Crystal; Space group; System; Method; Remark; Result
Ba3In2WO9; P-3m1; neutral V_Ba (site 2 of 2), 45 atoms per supercell; r2SCAN; -; "net spin moment of the cell 2 μB; largest spin moment on one atom 0.396 μB"
Ni3In; I4/mmm; (100) surface, 3.8 Å film; PBEsol+SOC; -; "density of states within about 0.2 eV of the Fermi level 1.472 states/eV per atom; largest spin moment on one atom 0.488 μB; largest orbital moment on one atom, in size 0.056 μB"
Ga3NPSb; C2; -; r2SCAN; -; "lattice constant a 5.330 Å; lattice constant b 16.32 Å; lattice constant c 3.677 Å"
(100) La3Cu2Sn2 surface; Immm; 8.8 Å slab; HSE06; -; calculated band gap 0.00 eV
(11-20) Y5N surface; R-3m; 6.9 Å slab; PBEsol; -; surface energy 1.26 J/m²
(110) VS surface; Pnma; 8.3 Å slab; LDA; -; calculated band gap 0.00 eV
AuNiBi2; P-3m1; (10-10) surface, 15.0 Å film; LDA; doubtful: it includes the strain energy of another functional's geometry; surface energy 0.77 J/m²
HfNi5RuZn; Amm2; -; PBEsol; -; "longitudinal speed of sound in a polycrystal 5.106 km/s; transverse speed of sound in a polycrystal 2.323 km/s; elastic Debye temperature 338.4 K"
Nb3MoCoNiCu2; Pmm2; -; HSE06; -; calculated band gap 0.00 eV
(110) Mg3HfPd4 surface; P4/mmm; 9.2 Å slab; WC; -; density of states within about 0.2 eV of the Fermi level 0.485 states/eV per atom
Zr3NbS8; R-3m; -; r2SCAN+rVV10; -; density of states within about 0.4 eV of the Fermi level 0.348 states/eV per atom
(100) CaFeO3 surface; Pnma; 5.3 Å slab; r2SCAN+rVV10; -; net moment 0.80 μB per atom
LaTeO4F; C2/m; neutral V_Te, 28 atoms per supercell; HSE06; -; "mean outward shift of the defect site's first shell of neighbours -0.531 Å; largest shift of a host atom 2.364 Å"
ScTiCu4Al2; P4/mmm; Hg_Al (14-fold site), substitution level 1/8; r2SCAN+SOC; -; substitution energy 0.71 eV
(010) Ag2CdSiS3Se surface; Cm; 15.7 Å slab; MACE-MPA-0+D3(BJ) (machine-learned potential); -; surface energy 0.57 J/m²
Mg4SnSb; P4/mmm; -; PBEsol; -; bulk modulus 39 GPa
Tl4InI5; -; (010) film, about 10 Å thick, with Au for the outermost In; LDA; -; ionization potential 5.30 eV
L12 TiAl3; Pm-3m; Hg_Al, substitution level 1/24; r2SCAN+SOC; -; substitution energy 0.39 eV
(11-20) Ti4SnBiN2 surface; P-6m2; 8.0 Å slab; LDA; doubtful: it includes the strain energy of another functional's geometry; surface energy 1.67 J/m²
InSeO3F; P21/m; H substituting for O (2-fold site), 1 in 12; r2SCAN; -; substitution energy 3.75 eV
AuAg5In2; Pbam; neutral V_Au, relative to the pure elements, supercell of 32 atoms; mBEEF; doubtful: it includes the strain energy of another functional's geometry; defect formation energy 0.74 eV
TiSn4S5Se5; P3m1; -; LDA; -; "calculated gap between filled and empty levels 0.200 eV; calculated widest gap near the Fermi level 0.228 eV"
blue gold (AuIn2); -; Ru_In, 12.5% Ru-doped; PBEsol; doubtful; net spin moment of the cell 1.455 μB
(001) Ni8Te surface; I4/mmm; 7.2 Å slab; SevenNet-0 (machine-learned potential); -; surface energy 1.45 J/m²